Computed values

Ag2CsHfRbSe4 in #3, Ta at the Hf position (Ta_Hf), 1 of 4 replaced by PBEsol0 => calculated largest energy gap near the Fermi level 1.908 eV, total spin magnetic moment of the cell 1 μ_B, largest on-site spin moment 0.533 μ_B
BaF6Pb in #148 by PBEsol+D3(BJ) (remark: doubtful: it includes the strain energy of another functional's geometry) => E_form -2.78 eV atom⁻¹